Computed values

## Rh4SrAs2 (P4_2/mnm)
r2SCAN results
plasma frequency along the a axis: 2.8 eV
ω_p (E ∥ c): 5.4 eV

## Ho2O2CN2 (P-3m1), for T = 600 K
r2SCAN results
median phonon mean free path for heat conduction: 12 nm
median group velocity of heat-carrying phonons: 2.6 km s⁻¹
median phonon scattering time for heat-carrying modes: 4.2 ps

## MnMg6S8 (Fm-3m), for T = 300 K
r2SCAN results
median phonon mean free path for heat conduction: 22 nm
median group velocity of heat-carrying phonons: 3.5 km s⁻¹
median phonon scattering time for heat-carrying modes: 6.0 ps

## HgBeSe2 (I-42d)
r2SCAN+SOC results
intrinsic σ/τ at 900 K: 0.0016 ×10¹⁸ per Ω m s